DFT results

outward diffusion of O at the Ru(0001) surface, 1.7 O atoms/nm², from its most stable site 2.15 to 4.3 Å deep to that up to 2.15 Å deep / RPBE + harmonic transition-state theory on rescaled rev-vdW-DF2 geometries and vibrations / log10 of the rate constant in s⁻¹ (200 °C): -6.7 / log10 of the rate constant in s⁻¹ (300 °C): -3.2 / log10 of the rate constant in s⁻¹ (400 °C): -0.8
inward diffusion of P at the Al-terminated γ-TiAl(110) surface, indices of the four-atom cell, 1.5 P atoms/nm², from its most stable site on the surface to that up to 2.15 Å deep / BEEF-vdW + harmonic transition-state theory on rescaled rev-vdW-DF2 geometries and vibrations (remark: not checked against measurements; the saddle leads to a state with a displaced host atom) / log10 of the rate constant in s⁻¹ (200 °C): -10.2 / log10 of the rate constant in s⁻¹ (300 °C): -6.3 / log10 of the rate constant in s⁻¹ (400 °C): -3.6